Simulation summary

We ran vdW-DF-cx on a neutral Mo vacancy (Vac_Mo) (site 3 of 3) in VMo3Se8 (Pmm2) (24-atom cell, chemical potentials of the pure elements) (remark: doubtful: it includes the strain energy of another functional's geometry) and found that its defect formation energy is 5.20 eV.
When a neutral O vacancy in KLi6BiO6 (R-3m) (28-atom cell, from the pure elements) is calculated with SevenNet-0 (machine-learned potential), the defect formation energy is 2.82 eV.
We ran BEEF-vdW on neutral interstitial O (O_i) in PdPtRuTa (Pmmm) (32-atom cell, chemical potentials of the pure elements) (remark: doubtful: it includes the strain energy of another functional's geometry) and found that its defect formation energy is 0.80 eV.
We ran rMS-RPBEl on neutral interstitial B (B_i) in Ga6Sr (P4/mmm) (28-atom supercell, Ga-rich conditions) (remark: doubtful: it includes the strain energy of another functional's geometry) and found that its defect formation energy is 2.97 eV.
When a neutral Zr vacancy (V_Zr) (site 2 of 3) in AlTa2Zr3C2 (P3m1) (32-atom cell, chemical potentials of the pure elements) is calculated with GGA-PBEsol, the defect formation energy is 5.59 eV.
We ran AM05 on neutral antisite La on the Al sublattice (La_Al) (site 1 of 4) in Al8La3Sr (Cm) (36-atom cell, chemical potentials of the pure elements) (remark: doubtful: it includes the strain energy of another functional's geometry) and found that its defect formation energy is 1.54 eV.
We ran optB88-vdW on a neutral Mg-on-Al antisite in Mg4La5Al (P4/mmm) (40-atom cell, from the pure elements) (remark: doubtful: it includes the strain energy of another functional's geometry) and found that its defect formation energy is 0.49 eV.
We ran r2SCAN meta-GGA on neutral antisite Au on the Hf sublattice (Au_Hf) in AuHf3N (Pm-3m) (40-atom cell, chemical potentials of the pure elements) and found that its defect formation energy is 2.51 eV.
When neutral antisite Fe on the Al sublattice (Fe_Al) in ordered FeGa0.5Al0.5 (Fm-3m) (32-atom cell, chemical potentials of the pure elements) is calculated with MACE-MPA-0 (machine-learned potential), the defect formation energy is 0.33 eV.
We ran MACE-MPA-0 (machine-learned potential) on neutral antisite Bi on the Sb sublattice (Bi_Sb) (site 1 of 2) in BiSr8Sb5 (I-4) (28-atom cell, chemical potentials of the pure elements) and found that its defect formation energy is 0.34 eV.
When a neutral N vacancy (next to 5 Ti and 1 V) in ZrTi6VN4 (Amm2) (24-atom cell, from the pure elements) is calculated with MS2 (remark: doubtful: it includes the strain energy of another functional's geometry), the defect formation energy is 4.30 eV.
We ran r2SCAN meta-GGA on a neutral Al vacancy (11-fold site) in Ir3Al4 (R-3m) (28-atom cell, Al-rich) and found that its defect formation energy is 3.92 eV.
When a neutral Cl vacancy (V_Cl) in a sheet of AlOCl (24-atom cell, chemical potentials of the pure elements) is calculated with r2SCAN meta-GGA, the defect formation energy is 3.93 eV.
We ran r2SCAN meta-GGA on a neutral Al-on-Sn antisite in YAlSn2 (P4/mmm) (32-atom cell, from the pure elements) and found that its defect formation energy is 0.06 eV.
We ran LAK on a neutral Sn self-interstitial (Sn_i) in SnZn2Se4 (P-42m) (28-atom cell, chemical potentials of the pure elements) (remark: doubtful: it includes the strain energy of another functional's geometry) and found that its defect formation energy is 3.39 eV.
We ran DFT-LDA on a neutral Ga vacancy (next to 1 As and 3 P) in Ga4P3As (P2221) (32-atom cell, from the pure elements) (remark: doubtful: it includes the strain energy of another functional's geometry) and found that its defect formation energy is 3.98 eV.
When a neutral Zr vacancy (V_Zr) in ordered Zr0.5Ti0.5O2 (I4_1md) (36-atom cell, chemical potentials of the pure elements) is calculated with r2SCAN meta-GGA, the defect formation energy is 17.59 eV.
When neutral antisite Ga on the Ca sublattice (Ga_Ca) in GaPtCa (P-6m2) (36-atom cell, chemical potentials of the pure elements) is calculated with PET-OMAD-S (machine-learned potential), the defect formation energy is 1.08 eV.
We ran r2SCAN+D3(BJ) on a neutral Ba self-interstitial (Ba_i) in La2BaO4 (Cmcm) (28-atom cell, chemical potentials of the pure elements) and found that its defect formation energy is 5.13 eV.
We ran PET-MAD-S 1.6 (machine-learned potential) on a neutral Ga vacancy (V_Ga) (7-fold site) in Ga7Cu2Y3 (C2/m) (36-atom cell, chemical potentials of the pure elements) and found that its defect formation energy is 1.08 eV.
When a neutral Sb vacancy in In5P3Sb2 (C2) (30-atom cell, from the pure elements) is calculated with PET-MAD-S 1.6 (machine-learned potential), the defect formation energy is 2.53 eV.
We ran GGA-PBEsol on a neutral B vacancy in SrCo3B2 (P6/mmm) (36-atom cell, from the pure elements) and found that its defect formation energy is 2.10 eV.
We ran r2SCAN+D3(BJ)-ATM on neutral antisite Si on the Ga sublattice (Si_Ga) in Ga2CdSiO6 (P-3m1) (40-atom cell, chemical potentials of the pure elements) (remark: doubtful) and found that its defect formation energy is -1.17 eV.
We ran HSE06 hybrid DFT on neutral interstitial O (O_i) in ZnCu2Sc3 (P-3m1) (36-atom cell, chemical potentials of the pure elements) (remark: doubtful: it includes the strain energy of another functional's geometry) and found that its defect formation energy is -4.03 eV.
We ran r2SCAN-L on neutral antisite W on the Ti sublattice (W_Ti) (14-fold site) in W5V5Ti2 (P3m1) (36-atom cell, chemical potentials of the pure elements) (remark: doubtful: it includes the strain energy of another functional's geometry) and found that its defect formation energy is -0.24 eV.
When a neutral Ca vacancy (V_Ca) in Zn4CaSi3 (P4/mmm) (32-atom cell, chemical potentials of the pure elements) is calculated with PET-OMat-S (machine-learned potential), the defect formation energy is 2.26 eV.
We ran optB88-vdW on a neutral Sn vacancy (6-fold site) in Ru3Sn2S2 (R-3m) (28-atom cell, from the pure elements) (remark: doubtful: it includes the strain energy of another functional's geometry) and found that its defect formation energy is 2.81 eV.
When neutral antisite Bi on the Zr sublattice (Bi_Zr) (site 1 of 2) in Bi2Ni4Zr3Sb2 (Fmm2) (33-atom cell, chemical potentials of the pure elements) is calculated with r2SCAN+SOC, the defect formation energy is 3.65 eV.
We ran MACE-MPA-0 (machine-learned potential) on a neutral Br vacancy in SnClBr (Pnma) (24-atom cell, from the pure elements) (remark: doubtful: it includes the strain energy of another functional's geometry) and found that its defect formation energy is 2.35 eV.
We ran r2SCAN+SOC on a neutral Sr vacancy (V_Sr) (8-fold site) in In2ZnSr2 (C2/m) (30-atom cell, chemical potentials of the pure elements) (remark: doubtful: it includes the strain energy of another functional's geometry) and found that its defect formation energy is 2.31 eV.
When neutral interstitial H (H_i) in Al7GaP7As (Cm) (32-atom cell, chemical potentials of the pure elements) is calculated with optB88-vdW (remark: doubtful: it includes the strain energy of another functional's geometry), the defect formation energy is 1.90 eV.
We ran r2SCAN meta-GGA on a neutral Co vacancy (V_Co) (site 1 of 4) in NiCo4WSi9 (R3m) (45-atom cell, chemical potentials of the pure elements) and found that its defect formation energy is 2.58 eV.